First-principles data

WRu2 (114) (#141); r²SCAN; surface energy 2.9 J/m^2
CuAlTeS (Cc), (110) surface; r²SCAN; surface energy 0.4 J/m^2